Calculated properties

Compound	System	Functional	Remark	Forward barrier from the starting geometry of the path [eV]	ΔE$_{TS}$ vs. isolated reactants [eV]
amorphous SiO$_2$ with a free OH density of 1.4 nm⁻²	etch step (*O)3Si(OH) + HF(g) + NH3(g) → (*O)2SiF(OH) + *OH + NH3(g) (HF breaking the Si-O back bond, with NH3 as the proton's relay), initial d(Si-O) = 1.62, 1.63, 1.65, 1.66 Å at the reacting Si, 1.66 Å bond broken, cell area 1.45 nm²	rev-vdW-DF2//r²SCAN+rVV10	r2SCAN+rVV10 missed its lab check on barriers; a higher saddle may lie on the way; one patch of a glass that a learned potential made; one site of one small amorphous model; the saddle covers only a later part of the step; the saddle may be that of another motion; the surface is metastable, as it has a lower form	0.22	-1.46